Crystal; Space group; Case; Method; Remark; Result
Ta2C; P-3m1; Ga migration by the vacancy mechanism, on Ta's site, paired with a vacancy of Ta; r2SCAN meta-GGA; -; "magnetic moment of Ga in the lowest-energy state 0 μB; relaxation volume Ω_rel of the lowest-energy state -1.1 Å^3; d_min(Ga-Ta) in the lowest-energy configuration 2.70 Å; d_min(Ga-C) in the lowest-energy configuration 2.98 Å"
reaction of Rh(NH₂)₂Cl with NH₃ to form Rh(NH₂)₃ and HCl in the gas phase; -; -; CCSD(T)//ωB97X-D3(BJ); "the same calculation in ωB97M-V missed its lab check on activation energies; DFT didn't confirm the whole path; the saddle lies below the separated products; part of the path wasn't followed, so the barrier may be higher; its basis overbinds saddles with such heavy atoms, so the barrier is probably too low"; 298 K enthalpy of the transition structure on the singlet PES relative to infinitely separated reactants 45.7 kJ/mol
cobalt metal; Fm3̄m; step kink (step edge ∥ [011]) on the (100) surface, non-reconstructed (11 2̄ 1) vicinal model, 7.3 Å between kinks, 9.0 Å terraces; DFT (PBEsol); -; "kink relaxation energy (unrelaxed minus relaxed) 18 meV; number of missing neighbors within 2.94 Å per kink, in excess of those of the straight step 1"
In₂O₃ in the amorphous state; -; "In atom (neighbours O at 2.10, 2.11 and 2.19 Å; H at 1.87 and 1.91 Å; nearest metal In at 3.16 Å; 1.87 Å from the defect) at an O vacancy holding two H (charge 0; as two H on metals; the missing O was bonded to 4 In; nearest metals In at 2.1 Å, In at 2.2 Å, In at 2.4 Å, In at 2.9 Å and In at 3.9 Å)"; LAK ΔSCF on r2SCAN geometries; "not checked against measurements; a learned potential made the glass"; In 3d chemical shift in binding energy, referenced to the average of all In sites in the defect-free film 0.20 eV
inward hopping of B at the Rh (110) facet; -; 1.6 × 10¹⁴ B atoms/cm², from the preferred adsorption site to the preferred site up to 2.15 Å below the surface; rev-vdW-DF2; not checked against measurements; "overall energy barrier without zero-point correction 0.65 eV; ZPE-corrected barrier minus uncorrected barrier -0.02 eV; attempt frequency at 300 °C 6.4e+12 s⁻¹"
hydroxylated m-ZrO₂(001) (7.5 μ-OH per nm²); -; band of the antisymmetric Zr-O stretch of OH bonded to two Zr (2 modes per cell) at the reacting site after the step O-H* + HfCl4 → O-HfCl3* + HCl, 1.1 nm² surface cell; r2SCAN+rVV10; "such values missed their lab check in r2SCAN+rVV10; the product may have lower forms; less sure, as it couples to atoms that were held"; "intensity-weighted mean harmonic frequency 531 1/cm; harmonic wavenumber ν̃ of the deuterated analogue (D instead of H) 521 1/cm"
adsorbate-free Pt(111); -; "Cl atom (bonded to 3 Pt of the surface; one of 2 alike) of the adsorbed product of the step TiCl3* → TiCl2* + Cl* (earlier: TiCl4 dissociates at its bond to Cl), 0.94 nm⁻² coverage"; PBEsol ΔSCF on r2SCAN+rVV10 geometries; "its lab check passed, but had no case like this; the program warned about the relaxation's electronic state; the product may have lower forms"; binding energy of the Cl 2p3/2 photoemission line (zero at the Fermi level, calibrated using one measured line) 198.46 eV
CH₂NH* → CHNH* + H* on Al/Cu-terminated θ-CuAl₂(101); -; -; r2SCAN+rVV10//rev-vdW-DF2; not checked against measurements; ΔEr (each adsorbed species calculated separately) 0.26 eV
amorphous SiO₂ with a surface OH density of 4.1 nm⁻²; -; "N atom (in a molecule with no bond to the surface; bonded to 2 C and Zr; one of 3 alike) of intact adsorbed ZrCp(NMe2)3, 0.69 nm⁻² coverage"; PBEsol ΔSCF on r2SCAN+rVV10 geometries; "not checked against measurements; one small patch, and a learned potential made the glass; the surface is metastable, as it has a lower form; at best metastable, as a reacted form is lower"; N 1s core-level binding-energy shift relative to N bonded to 2 C and Zr in gaseous ZrCp(NMe2)3, averaged over 3 such atoms 0.61 eV
TiN(111), with a full layer of NH in the places of the next N; -; "surface Ti atom (bonded to 3 N, and to 2 O of the adsorbate; 0.8 Å above the adsorbate-free surface's top heavy atom) beside intact adsorbed O2, coverage 1.08 per nm²"; RPBE ΔSCF on r2SCAN+rVV10 geometries; "its lab check passed, but had no case like this; an idealized termination; a bond of the surface opens"; ΔBE(Ti 2p3/2) vs. the substrate peak 0.75 eV
formation of CHOH* and O* from HCOOH* on the Mo(110) slab with EtCp preadsorbed at a surface density of 2.3 nm⁻²; -; supercell area of 1.75 nm²; RPBE//rev-vdW-DF2; any barrier to entering the layer is left out; saddle-point energy with respect to the gaseous reactant 0.24 eV
Si–H bond of the SiGe model cluster SiH(GeH₃)₂–H oxidized by aqueous H₂O₂ in the presence of F⁻; -; 3 extra waters included explicitly, relative to the preassociated etchant at 1 M, multistep oxidation path; ωB97M-V/SMD//B3LYP-D4; this method missed its lab check; "ΔE_elec of the reactant complex vs. separated reactants -22.0 kJ/mol; electronic energy ΔE of transition state 1 (2 hydrogen transfers and Si–O bond formation) referenced to the free reactants 34.8 kJ/mol; relative electronic energy of the adduct intermediate (separated reactants set to zero) 25.5 kJ/mol; relative electronic energy of TS2 (H-O forming, Si-H breaking, O-O breaking, H transfer) vs. separated reactants 91.6 kJ/mol; electronic energy of the post-reaction complex with respect to the separated reactants -448.7 kJ/mol"
gaseous SbCl2(OMe2); -; name: dichloro(dimethyl ether)antimony; ωB97M-V//ωB97X-D3(BJ); not checked against measurements; adiabatic ionization energy 6.68 eV
gas-phase dissociative ionization e⁻ + Ga(NHMe)3 → Ga(NHMe)2⁺ + NHMe + 2 e⁻; -; -; CCSD(T)//ωB97X-D3(BJ); not checked against measurements; thermochemical threshold at 0 K 9.94 eV
GaAs(110) slab with 2.2 HBr per nm² adsorbed on its originally bare surface; -; 1.35 nm² supercell; r2SCAN+rVV10; -; "mean net atomic charge (Bader) before modification, surface As that gains 1 added H neighbours -0.63 e; mean Bader charge of surface As bonded to 1 added H, after modification -0.30 e; mean As–Ga back-bond length before modification, for back bonds that stay intact, surface As bonded to 1 of the added H 2.435 Å; average length of the unbroken As–Ga back bonds after surface modification, for surface As atoms with 1 added H attached 2.456 Å"
rutile stannic oxide; -; Zn_{Sn}-Ga_{Sn}, charge -2, spin 1/2, about Cs symmetry, nucleus: O with 1 Ga at 2.09 Å, 1 Sn at 2.14 Å and 1 Zn at 2.29 Å, with the most spin; r2SCAN on HSE06 geometries; in a test radical the isotropic part was over 25% off the all-electron value; "isotropic hyperfine parameter a for ¹⁷O -103 MHz; ¹⁷O dipolar hyperfine coupling T (A∥ = a_iso + 2T) -127 MHz"